DFT results

formula; symmetry; system; method; work function [eV]
tetragonal Pd-Ag-Ga compound Pd4Ag3Ga (100) surface; I4/mmm, #139; t_film = 8.3 Å; r²SCAN; 4.53